Computed values

formula  symmetry  case  functional  isomeric shift of Sn referred to CaSnO3 or SnO2 [mm/s]  quadrupolar splitting for Sn [mm/s]  EFG tensor eigenvalue V_zz for Sn [×10²¹ V/m²]  Sn quadrupolar asymmetry parameter η_Q
rhombohedral GaMn2Pd4Sn  R-3m  119Sn Mössbauer spectrum  r²SCAN  1.37  0.08  -0.94  0.00